Simulation summary

When Al_Ga^{0} in AlGaFe2 [Fm-3m] (32-atom supercell, referenced to the pure elements) is calculated with MACE-MPA-0 (machine-learned potential), the formation energy is -0.59 eV.
We ran SevenNet-l3i5 (machine-learned potential) on Ti_Mo (site 1 of 3) in VMo3S3Se5 [P3m1] (1/9 substitution) (remark: doubtful: it includes the strain energy of another functional's geometry) and found that its substitution energy is -0.81 eV.
We ran DFT-r2SCAN on V_Si^{0} in ZnNb4Si [P4/mcc] (24-atom supercell) and found that its mean outward shift of the defect site's first shell of neighbours is -0.076 Å and its largest shift of a host atom is 0.105 Å.
When the (0 1 0) surface of Ga2RuMg [P2_1/c] (3.7 Å slab) is calculated with DFT-r2SCAN, the calculated band gap is 0.00 eV.
We ran WC on Ti5Te4 [I4/m] and found that its density of states within about 0.4 eV of the Fermi level is 0.827 states/eV per atom.
When the (1 0 0) surface of InPt2Sr2 [C2/c] (19.9 Å slab) is calculated with vdW-DF3-opt2, the work function is 3.10 eV.
When AuCuCs2Cl6 [I4/mmm] is calculated with DFT-HSE06, the calculated band gap is 1.46 eV.
When the (1 1 0) surface of Al2NiRu2 [I4mm] (6.2 Å slab) is calculated with HSE12, the density of states within about 0.2 eV of the Fermi level is 0.322 states/eV per atom.